Calculated properties

compound & space group & system & measured & functional & remark & result \\
\hline
Fe$_{2}$Lu & P6$_{3}$/mmc & (10$\bar{1}$0) face & - & r²SCAN & - & adsorption energy E$_{ads}$ of O at the r2SCAN level -3.021 eV \\
GaMn$_{5}$ & C2/m & - & - & r²SCAN & - & total magnetic moment per atom 0.00 μB per atom \\
Th2Se5 & Pbcn & In on Th's site & - & the study of a defect (r2SCAN, against HSE06's band edges) & - & formation energy of the defect with the Fermi level at mid-gap, under growth conditions that favour it 1.45 eV \\
PtNb$_{7}$ & P4/mmm & - & - & r²SCAN & - & calculated bandgap energy 0.00 eV \\
Ni$_{9}$Mg$_{2}$La & R$\bar{3}$m & - & - & r²SCAN & - & formation energy -0.19 eV atom⁻¹ \\
Hf$_{24}$LiSi$_{15}$ & Imm2 & (010) face & - & r²SCAN & - & E$_{surf}$ 2.39 J/m² \\
ordered InSb$_{0.5}$As$_{0.5}$ & P$\bar{4}$m2 & - & - & r²SCAN & - & total magnetic moment per atom 0.00 μB per atom \\
Ba(ClO$_{3}$)$_{2}$·H$_{2}$O & C2/c & (110) face & - & DD-RSH-CAM, as a correction to r2SCAN+rVV10 & about 0.3 eV more on a face of like energy & E$_{vac}$ − E$_{VBM}$ (DD-RSH-CAM) 9.80 eV; depth of the DD-RSH-CAM conduction band minimum below the vacuum level -0.11 eV \\
GaGd$_{3}$O$_{6}$ & Cmc2$_{1}$ & - & - & HSE06 & - & calculated min. direct gap 5.47 eV \\
Ag3AsS4 & I-42m & (103) surface & - & r²SCAN & perhaps lowered by a distortion & E$_{surf}$ 0.35 J/m² \\
AuGa3(NO2)4(NO3)16 & C2 & - & - & r2SCAN+rVV10 & - & average volume per atom 12.1 Å³ per atom \\
Pb$_{3}$Hg & P4/mmm & - & - & RPBE & relaxed again to a volume 8% larger than its try's & nitrogen adsorption energy calculated with the RPBE functional 2.26 eV \\
tellurobismuthite (bismuth(III) telluride) & - & non-spin-polarized & Bi2Te3 (R-3m): smallest direct gap 0.18 eV & r2SCAN+rVV10 & - & calculated min. direct gap 0.70 eV \\
In$_{5}$As$_{3}$S$_{3}$ & Cm & - & - & r²SCAN & - & average volume per atom 28.1 Å³ per atom \\
InS & I4/mmm & - & - & the study of doping limits (r2SCAN, against HSE06's band edges) & - & n-type doping limit (E$_{CBM}$ − E$_{F}$) -0.28 eV; p-type pinning level E$_{pin}$ − E$_{VBM}$ 0.17 eV \\
FeSr$_{2}$O$_{4}$ & I4/mmm & - & - & r²SCAN & - & calculated bandgap energy 0.00 eV \\